First-principles data

| Formula | Space group | Functional | Result |
|---|---|---|---|
| orthorhombic GeSc$_{2}$S$_{2}$Te$_{2}$ | Pmm2 | DFT (LDA) | N(E) within ~0.4 eV of E$_{F}$ 0.124 states/eV per atom |
| tetragonal MnRbTe$_{2}$ | I$\bar{4}$m2 | PET-OMat-S (machine-learned potential) | cell volume per atom 35.3 Å^3/atom |
| tetragonal InNi$_{2}$MnN | P4/mmm | DFT (r2SCAN) | magnetic moment per atom 0.63 μB/atom |
| orthorhombic PbAl$_{5}$Ni$_{6}$ | Cmmm | r²SCAN+rVV10 | N(E) within ~0.4 eV of E$_{F}$ 0.397 states/eV per atom |